Calculated properties

arsenic trioxide (space group #160), -1% uniaxial strain along [1-100] by rVV10 (remark: doubtful: it relaxed to a cell whose proportions differ from the given one's by over 8%) -> hole conductivity effective mass (directional harmonic mean) 1.140 m₀, energy relative to the unstrained structure 0.619 meV atom⁻¹, longitudinal stress in uniaxial tension (+) or compression (−) -1.096 GPa
GaPbBO₄ (space group #62) by PBEsol -> hole conductivity effective mass (directional harmonic mean) 2.795 m₀
SnCaBr₄ (space group #12) by LDA -> hole conductivity effective mass (directional harmonic mean) 0.585 m₀
C₄H₈N₁₀O₈ (space group #2), -3% biaxial strain in the (001) plane by rVV10 (remark: doubtful) -> hole conductivity effective mass (directional harmonic mean) 5.103 m₀
trirutile WNbLiO₆ by PBEsol -> hole conductivity effective mass (directional harmonic mean) 2.506 m₀, median optical transition energy 5.478 eV
Zr₂HfSiO₈ (space group #71) by TASK -> hole conductivity effective mass (directional harmonic mean) 1.926 m₀
beta-CuCNS (space group #160), -0.8% uniaxial strain along [11-20] by WC -> hole conductivity effective mass (directional harmonic mean) 0.764 m₀
TiPb₂O₄ (space group #139), on the lattice of Ca2TiO4 by PBEsol -> hole conductivity effective mass (directional harmonic mean) 0.360 m₀
Cu4I3Cl (space group P-43m), -0.5% biaxial strain in the (001) plane by GFN1-xTB (tight binding) -> hole conductivity effective mass (directional harmonic mean) 1.091 m₀, energy relative to the unstrained structure 0.208 meV atom⁻¹, mean in-plane stress (negative in compression) -0.245 GPa
NbLuSr₂O₆ (space group #12), on the lattice of Sr2LaNbO6 by PBEsol (remark: doubtful) -> hole conductivity effective mass (directional harmonic mean) 2.031 m₀
Zn₂Ba₂PAsO (space group #8) by HSE06 (remark: doubtful) -> hole conductivity effective mass (directional harmonic mean) 0.402 m₀
ordered Rb₀.₄Na₀.₆Br (space group #12) by PBEsol -> hole conductivity effective mass (directional harmonic mean) 1.239 m₀